According to PET-OMat-S (machine-learned potential), Al7 Pt1 in No. 166 has a min. optical phonon freq. at Γ (imag. as negative) of 39.34 cm⁻¹.

According to MACE-MPA-0+D3(BJ) (machine-learned potential), WMoSe4 in Pmmn (+1% uniaxial strain along [010], other dimensions held) has a min. optical phonon freq. at Γ (imag. as negative) of 20.15 cm⁻¹.